{"compound": "monoclinic Sc3Se2S2", "space_group": "C2/m, No. 12", "system": "(001) in-plane biaxial strain of +3%, no out-of-plane cell relaxation", "method": "HISS+SOC", "DOS within ~0.2 eV of E_F [states/eV per atom]": 0.232, "strain energy E_s [meV per atom]": 19.39, "mean in-plane stress σ_∥ (positive = tensile) [GPa]": 4.537}
{"compound": "CaLaRhPt", "space_group": "Amm2", "method": "r²SCAN", "incompressibility [GPa]": 76}
{"compound": "tetragonal Li2BaTiO4", "space_group": "I-42m, No. 121", "method": "PBEsol", "incompressibility [GPa]": 81}
{"compound": "trigonal Sn3SeTe2", "space_group": "P-3m1, No. 164", "system": "using the Ge3SeTe2 cell parameters", "method": "HSE06", "calculated band-gap energy [eV]": 0.00}
{"compound": "tetragonal AlBP2", "space_group": "P-4m2, No. 115", "system": "uniaxially strained by -1% along [110]", "method": "PBEsol+D3(BJ)", "strain energy E_s [meV per atom]": 0.598, "uniaxial stress (tension positive) [GPa]": -1.203}
{"compound": "tetragonal Pb2FeO2F2", "space_group": "I4/mmm, No. 139", "method": "HSE06", "remark": "without LO-TO splitting", "top zone-centre optical mode [cm^-1]": 449}
{"compound": "tetragonal Zr2TiCu", "space_group": "P4/mmm, No. 123", "method": "WC+SOC", "DOS within ~0.2 eV of E_F [states/eV per atom]": 0.828, "mean Fermi velocity ⟨v_F⟩ [10⁵ m/s]": 2.904}
{"compound": "orthorhombic RhCu2Al4", "space_group": "Cmmm, No. 65", "method": "HSE06", "DOS within ~0.2 eV of E_F [states/eV per atom]": 0.187}
{"compound": "monoclinic Ag4In3SnSb4", "space_group": "Pm, No. 6", "method": "PET-OMAD-S (machine-learned potential)", "incompressibility [GPa]": 68}
{"compound": "Pt2Si", "space_group": "I4/mmm", "system": "+1.8% shear strain between [110] and [001]", "method": "MACE-MPA-0 (machine-learned potential)", "remark": "doubtful", "strain energy E_s [meV per atom]": 0.818, "τ_shear [GPa]": 0.930}
{"compound": "tetragonal RbKMgCl4", "space_group": "I4mm, No. 107", "method": "r²SCAN", "formation energy [eV per atom]": -2.23}
{"compound": "tetragonal Ru3HgSiGe", "space_group": "I4/mmm, No. 139", "method": "PBEsol", "formation energy [eV per atom]": -0.21}